[DFT (PBEsol)] intermetallic BaRu₃Sn₆ (space group Cmcm, no. 63), r2SCAN structure, axes c < a < b: ballistic conductance per unit area across the (001) plane = 0.319 ×10¹⁵ S/m², ballistic conductance per unit area across the (100) plane = 0.189 ×10¹⁵ S/m², ballistic conductance per unit area across the (010) plane = 0.0621 ×10¹⁵ S/m², ballistic conductance per unit area across the (110) plane = 0.182 ×10¹⁵ S/m², ballistic conductance per unit area across the (101) plane = 0.301 ×10¹⁵ S/m², ballistic conductance per unit area across the (011) plane = 0.315 ×10¹⁵ S/m²